Computed values

CsRb3F4 (Pm-3m); DFT-r2SCAN; self-trapping energy of the hole polaron 0.87 eV; STH level depth 4.01 eV
Na5C2H3Cl5 (P2/m); r2SCAN+rVV10; self-trapping energy of the hole polaron 0.57 eV; STH level depth 1.34 eV
RbNaTiO3 (Cmcm); DFT-r2SCAN; self-trapping energy of the hole polaron 0.72 eV; STH level depth 2.24 eV
CuBe2O2F (P63/mmc); DFT-r2SCAN (remark: no self-trapped carrier was found); self-trapping energy of the hole polaron 0.00 eV
KTcO4 (Pnma); DFT-r2SCAN; self-trapping energy of the hole polaron 0.78 eV; STH level depth 2.22 eV
CsRbNiF6 (F-43m); DFT-r2SCAN; self-trapping energy of the hole polaron 0.75 eV; STH level depth 1.65 eV
zircon-type YPO4; DFT-r2SCAN; self-trapping energy of the hole polaron 0.53 eV; STH level depth 1.71 eV
zircon-type LuPO4; DFT-r2SCAN; self-trapping energy of the hole polaron 0.51 eV; STH level depth 1.64 eV
anatase TiO2; DFT-r2SCAN; self-trapping energy of the hole polaron 0.35 eV; STH level depth 1.27 eV
PbSiF6 (R-3); DFT-r2SCAN; self-trapping energy of the hole polaron 1.46 eV; STH level depth 4.01 eV
TaOF3 (Cmcm); r2SCAN+rVV10; self-trapping energy of the hole polaron 0.83 eV; STH level depth 2.75 eV; energy barrier for small-polaron hopping of holes 0.16 eV
NaLiTa2O6 (R3); DFT-r2SCAN; self-trapping energy of the hole polaron 0.71 eV; STH level depth 2.01 eV